Calculations on FeNi4AsTe2 (space group Pc, #7) with DFT (r2SCAN) yield a net magnetic moment of 0.00 μB/atom.
Calculations on RhSeF (space group P63mc) with DFT (r2SCAN) yield a net magnetic moment of 0.00 μB/atom.